Computed values

B2NP [I-42d], -1.2% biaxial strain in the (001) plane by PBEsol on HSE06 bands + SOC (remark: doubtful) → directionally averaged electron mobility in the plane of the applied strain at T = 300 K 718.9 cm²/(V s), hole mobility μh normal to the plane of strain at 300 K 266.9 cm²/(V s)